Computed values

K4ZnAs2 (R-3m), K-on-Zn antisite defect / r2SCAN+rVV10 with HSE06 band edges / transition level above valence band (+2/+1) 0.45 eV / transition level below conduction band (+2/+1) 0.98 eV / transition level above valence band (+1/0) 1.09 eV / transition level below conduction band (+1/0) 0.34 eV
monoclinic Nb2Te3 (201) (C2/m, monoclinic), outermost layer Nb, subsurface Te, half a plane of Te and Te and, on the other side, outermost layer half a plane of Te, subsurface Nb / r2SCAN+rVV10 / mean surface energy 0.62 J/m² / mean tensile surface stress averaged over directions 0.8 N/m
monoclinic AlCu2La2 (C2/c, monoclinic), neutral Va_Al, Al-rich / r2SCAN (remark: ends as Cu on Al's site beside a vacancy of Cu) / defect formation energy 1.48 eV
Cu3Au-type HfIr3 (110), outermost layer half a plane of Ir, subsurface HfIr / r2SCAN / outer atoms move out from slab middle (Ir) -0.18 Å
rhombohedral O2RbY (10-14) (R-3m, rhombohedral), outermost layer O, subsurface RbY, from the bulk band edges / HSE06 / ionization potential 4.63 eV
Sr2V0.875Ti0.125O4 (I4/mmm), random alloy / r2SCAN+U / mixing energy -0.7 meV/atom / interaction parameter -0.047 eV per shared site / net spin moment 0.00 μB/atom / density 5.14 g/cm³ / volume above Vegard's law 0.0 %
C6H6BrCuNO4 (P21/c) / HSE06 / computed layer band gap 3.40 eV
monoclinic sodium tetrahydroxyzincate (10-1) (P21/c, monoclinic), outermost layer NaO, subsurface H / r2SCAN / filled surface states above valence top 0.15 eV / tensile surface stress averaged over directions 0.1 N/m
tetragonal CaPt2Si2 (101) (P4/nmm, tetragonal), outermost layer half a plane of Ca, subsurface PtSi / r2SCAN / outer atoms move out from slab middle (Ca) -0.28 Å
monoclinic dirubidium tungstate (C2/m, monoclinic), Rb_i, in the growth that favours it most / r2SCAN with HSE06 band edges (remark: further charges may be stable) / formation energy with Fermi level in mid gap 0.19 eV
monoclinic hafnium zirconate (Pc, monoclinic), O_i, an ordered alloy / PBE0 (remark: the host may rearrange around O_i(+2)) / metastable transition level above valence band (+2/+1) 1.47 eV
monoclinic Mg2Ni3O8 (001) (C2/m, monoclinic), outermost layer O, subsurface O and 2 Ni and, on the other side, outermost layer Mg, subsurface 2 O / r2SCAN+U / mean surface energy 1.61 J/m² / filled surface states above valence top 0.48 eV / empty surface states below conduction bottom 0.24 eV / mean tensile surface stress averaged over directions -0.5 N/m
cubic Ba2O6SnTi (Fm-3m, cubic), Sb_Sn, in the growth that favours it most / r2SCAN with HSE06 band edges / formation energy with Fermi level at valence band top (charge +1) -3.11 eV
monoclinic AlIn3N4 (Cm, monoclinic), In_i / r2SCAN with HSE06 band edges (remark: further charges may be stable) / transition level above valence band (+3/+2) 1.30 eV / transition level below conduction band (+3/+2) 0.11 eV / transition level above valence band (+2/+1) 1.36 eV / transition level below conduction band (+2/+1) 0.05 eV / transition level above valence band (+1/0) 1.40 eV / transition level below conduction band (+1/0) 0.01 eV
La2NI2Br (C2/m) / r2SCAN+rVV10 / computed band gap 1.86 eV
hexagonal barium aluminum borate difluoride (P-62c, hexagonal), K_Ba, in the growth that favours it most / r2SCAN with HSE06 band edges (remark: further charges may be stable) / formation energy with Fermi level at valence band top (charge 0) 1.94 eV / formation energy with Fermi level at valence band top (charge -1) 3.68 eV
trigonal Cr2O8RbSc (10-10) (P-3m1, trigonal), outermost layer O (out of CrO2), subsurface CrO (out of CrO2) and 2 O, from the bulk band edges / r2SCAN / electron affinity 6.39 eV
orthorhombic C10H8CdCl2N2 (010) (Pban, orthorhombic), outermost layer 2 H, subsurface 2 H and Cl, from the bulk band edges / r2SCAN+rVV10 / ionization potential 6.45 eV
strontianite (SrCO3) (Pnma), F on O's site, site 4c at 0.1 0.25 0.59 / r2SCAN with HSE06 band edges (remark: further charges may be stable) / unpaired electrons (charge +1) 0.00 / unpaired electrons (charge 0) 1 / unpaired electrons (charge -1) 0.00
α-PbO2-type germanium oxide, one germanium and one oxygen atom with their lattice sites swapped, charge: 0 / r2SCAN (remark: ends as another defect, in which an exchanged atom lies far from the site that it was given) / energy to exchange two nearby atoms 13.40 eV
tetragonal Al2Se2Te (I41md, tetragonal), F_Te / r2SCAN+rVV10 with HSE06 band edges / transition level above valence band (+1/0) 1.54 eV / transition level below conduction band (+1/0) 1.74 eV / transition level above valence band (0/-1) 1.94 eV / transition level below conduction band (0/-1) 1.35 eV / transition level above valence band (-1/-3) 2.87 eV / transition level below conduction band (-1/-3) 0.41 eV
alpha-Ga4GeO8 (010) (C2/m, monoclinic), outermost layer Ga4GeO8, subsurface Ga4GeO8, from the bulk band edges / HSE06 / ionization potential 8.11 eV
huntite-type holmium aluminium borate (11-23), outermost layer 3 O, subsurface B, from the bulk band edges / HSE06 (remark: 4f levels left out) / ionization potential 8.50 eV
orthorhombic BaIn2Se4 (Fddd, orthorhombic), Va_Se, site 32h at 0.0 0.25 0.66 / r2SCAN+rVV10 with HSE06 band edges (remark: further charges may be stable) / unpaired electrons (charge +2) 0.00 / unpaired electrons (charge 0) 0.00 / unpaired electrons (charge -1) 1 / unpaired electrons (charge -2) 0.00